Computed values

zinc metastannate in R32 was studied in MACE-MPA-0 (machine-learned potential) (remark: without LO-TO splitting), where its ω_max(Γ) equals 630 cm-1.